Calculated properties

With hybrid DFT (HSE06), we obtain for an O atom (bonded to 2 Si at 1.67 to 1.71 Å and 1 Hf at 2.44 Å; 3.2 Å from the defect's centre; 1.5 Å into the amorphous SiO2 from the interface) at interstitial H (charge +1; 0.1 Å into the amorphous SiO2 from the interface) in a stack of amorphous SiO₂ capped with amorphous HfO₂ (remark: one small model of the interface) an IAO-derived net atomic charge q(O) in the ground state of -0.88 e.